Computed values

single tin adatom at the B-type step edge, with its triangular microfacet, on gold (111)
functional: transition-state theory on RPBE with r2SCAN+rVV10's prefactor
remark: the same calculation in r2SCAN+rVV10 missed its lab check on barriers; only a scale, as the barrier is under 3 kT
on-terrace surface-diffusion hopping rate per path at 25 °C: 1.6e+11 s⁻¹
on-terrace surface-diffusion hopping rate per path at 100 °C: 2.6e+11 s⁻¹
on-terrace surface-diffusion hopping rate per path at 250 °C: 4.5e+11 s⁻¹
on-terrace surface-diffusion hopping rate per path at 400 °C: 6.1e+11 s⁻¹

a single Rh adatom at a close-packed step of Pt(100)
functional: transition-state theory on PBEsol with r2SCAN+rVV10's prefactor
remark: the same calculation in r2SCAN+rVV10 missed its lab check on barriers; functionals disagree on its spin
on-terrace surface-diffusion hopping rate per path at 25 °C: 2.1e-08 s⁻¹
on-terrace surface-diffusion hopping rate per path at 100 °C: 0.00024 s⁻¹
on-terrace surface-diffusion hopping rate per path at 250 °C: 9.9 s⁻¹
on-terrace surface-diffusion hopping rate per path at 400 °C: 3600 s⁻¹

a single Ni adatom at a B step (with a triangular microfacet) of Al(111)
functional: transition-state theory on PBEsol with r2SCAN+rVV10's prefactor
remark: the same calculation in r2SCAN+rVV10 missed its lab check on barriers; the adatom is metastable, as it's lower once it enters or rearranges the surface; only a scale, as the barrier is under 3 kT
on-terrace surface-diffusion hopping rate per path at 400 °C: 2.1e+11 s⁻¹

isolated Ag adatom at the A step of stepped Re(0001) (square microfacet)
functional: transition-state theory on RPBE with r2SCAN+rVV10's prefactor
remark: the same calculation in r2SCAN+rVV10 missed its lab check on barriers
on-terrace surface-diffusion hopping rate per path at 25 °C: 4.6e+10 s⁻¹

single tantalum adatom at the B-type step edge, with its triangular microfacet, on magnesium (0001)
functional: transition-state theory on PBEsol with r2SCAN+rVV10's prefactor
remark: the same calculation in r2SCAN+rVV10 missed its lab check on barriers; only a scale, as the barrier is under 3 kT
on-terrace surface-diffusion hopping rate per path at 400 °C: 1.2e+11 s⁻¹

single Sn adatom at a densely packed step edge of Mo(110)
functional: transition-state theory on RPBE with r2SCAN+rVV10's prefactor
remark: the same calculation in r2SCAN+rVV10 missed its lab check on barriers
on-terrace surface-diffusion hopping rate per path at 25 °C: 670000 s⁻¹
on-terrace surface-diffusion hopping rate per path at 100 °C: 1.3e+07 s⁻¹
on-terrace surface-diffusion hopping rate per path at 250 °C: 4e+08 s⁻¹
on-terrace surface-diffusion hopping rate per path at 400 °C: 2.7e+09 s⁻¹